First-principles data

Formula, Symmetry, System, Theory, Remark, Result, expt.
Mg₂BN₂Cl, No. 15, -, hybrid DFT (HSE06), -, calculated electronic band gap 4.78 eV, -
BaSm2Se4, Pnma, (302) surface, r²SCAN+rVV10, -, surface energy σ 0.80 J m⁻², -
CuIn₃Sb₂Te₂, No. 115, -, r²SCAN+rVV10, -, volume 32.3 Å³/atom, -
Ti2V4O9, P-3c1, -, r²SCAN+rVV10, -, mass per unit volume 4.88 g cm⁻³; decomposition energy ΔE_d (compound minus competing phases) -13 meV/atom; atomization energy per atom 6.63 eV atom⁻¹, -
(001) Sr₂MnSi₂O₇ melilite surface, -, -, DFT (r2SCAN), -, surface energy σ 1.11 J m⁻², -
KCuPdSe₅, No. 11, -, r²SCAN+rVV10, -, total magnetic moment per atom 0.00 Bohr magnetons per atom, -
Cs₂SrI₄, No. 139, -, hybrid DFT (HSE06), -, calculated electronic band gap 4.65 eV, -
Fe₂Co₂NiAl, No. 164, -, DFT (r2SCAN), -, "maximum local moment m_max 3.08 μB; magnetization 1.67 T; magnitude of the spin polarisation of the Fermi-level density of states 65 %; lowest energy among non-FM spin configurations, referenced to FM 107 meV per magnetic atom", -
CuZn2GaTe4, I-42m, -, r²SCAN with spin-orbit coupling, -, r2SCAN valence-band split-off energy 0.622 eV; VB-edge spin splitting Δ_v from r2SCAN 0.000 meV; linear spin-splitting coefficient at the valence band maximum (r2SCAN) 0.06 eV Å; Rashba contribution to the spin texture at the valence band edge (r2SCAN) 0.00 %; proportion of spin along one axis at the top of the valence band (r2SCAN meta-GGA) 50 %, -
(010) wolframite-type manganese tungstate surface, -, -, r²SCAN+U+rVV10, -, VBM depth below vacuum 5.98 eV, -
HfTi5C3, C2/m, -, DFT (r2SCAN), -, mass per unit volume 6.03 g cm⁻³; decomposition energy ΔE_d (compound minus competing phases) 19 meV/atom; atomization energy per atom 6.59 eV atom⁻¹; density of states at the Fermi level 0.36 per eV per atom, -
Bi6SbO12, R-3, -, DFT (r2SCAN), -, shear modulus 27 GPa; Young's modulus E 74 GPa, -
(100) TiPtSi surface, No. 62, -, r²SCAN+rVV10, -, workfunction 3.20 eV, -
K₂Nb₃F₉, No. 12, -, r²SCAN+rVV10, -, electron DOS mass 25.37 m_0; DOS effective mass m_d* for holes 22.06 m_0; minimum energy separation to the next conduction band for states near the CBM 0.04 eV; abs(E_c↑ − E_c↓) 0.00 eV; splitting between the lowest and next conduction bands at the conduction band minimum 0.08 eV; minimum VB1–VB2 splitting over states near the VBM 0.91 eV, -
HfCoGe, No. 62, "double counting: fixed, kelvin: 600", "r²SCAN+DMFT at 600 K with a fixed double counting, paramagnetic", -, DMFT spectral gap in the paramagnetic state 0.0 eV; DMFT mass enhancement 1.36; γ per formula unit (DMFT) 8.5 mJ/(mol K²); largest screened local moment along one axis from paramagnetic DMFT 0.25 μB, -
lithium indium diselenide (LiInSe₂), No. 33, -, hybrid DFT (HSE06), -, total magnetic moment per atom 0.00 Bohr magnetons per atom, -
Ba₂TeF₂, No. 139, -, hybrid DFT (HSE06), -, calculated min. direct gap 3.22 eV, -
(10-11) Pd₂BiTe surface, No. 187, -, RPBE, -, surface energy σ 0.42 J m⁻², -
Th₅C₄, No. 166, -, DFT (r2SCAN), the magnetic order is undecided, total magnetic moment per atom 0.07 Bohr magnetons per atom, -
(101) Nb₅GaSb₂ surface, No. 140, -, the study of adsorption in HSE06+D4 (starting from r²SCAN's structures), -, oxygen adsorption energy E_ads at the HSE06-D4 level -2.43 eV, -
double perovskite lanthanum magnesium titanate, -, -, r²SCANh, -, calculated electronic band gap 4.64 eV, -
La₅Ir₂O₁₂, No. 12, -, hybrid DFT (HSE06), -, calculated min. direct gap 0.83 eV, -
RaBe(AsO4)F, Cc, -, hybrid DFT (HSE06), -, calculated min. direct gap 6.67 eV, -
hexagonal MnNiGe, P63/mmc, (0001) surface, RPBE, -, E_ad of H using RPBE 0.09 eV; E_ad of N using RPBE 0.06 eV; DFT-RPBE ΔΔE_ads(H − N) 0.03 eV, -
(100) cation-ordered orthorhombic zinc titanium nitride surface, -, -, r²SCAN+rVV10, -, electron affinity at the semilocal level 2.15 eV; E_vac − E_VBM (semilocal DFT) 4.83 eV, -
BaAg₂HgF₆, No. 65, -, hybrid DFT (HSE06), -, calculated electronic band gap 2.10 eV, -
(111) LiNdBi surface, No. 62, -, r²SCAN+rVV10, -, surface energy σ 0.92 J m⁻², -
(131) LaCoGe₂ surface, No. 63, -, DFT (r2SCAN), "on (131), nearest to Co", "energy barrier for NH₃ dissociation from the molecularly adsorbed state (r²SCAN) 0.74 eV; E_ads(dissociated NH₃, adjacent fragments, r2SCAN) -1.25 eV; transition-state energy E_TS for dissociative adsorption of NH₃ (r²SCAN) -0.098 eV", -
Li3SrP2, C2/m, -, DFT (r2SCAN), -, energy cost of the most favourable interchange of two atoms of different species 2.40 eV, -
Si₈Se₇S, No. 2, -, r²SCAN+D4, -, total magnetic moment per atom 0.00 Bohr magnetons per atom, -
Ba₂Si₅N₈, No. 31, -, hybrid DFT (HSE06), -, calculated min. direct gap 4.16 eV; mass per unit volume 4.65 g cm⁻³; decomposition energy ΔE_d (compound minus competing phases) -18 meV/atom, optical gap = 3.98 eV (approximate)
Li₂₄PtNb₇O₃₂, No. 160, -, DFT (r2SCAN), -, bulk modulus B 103 GPa, -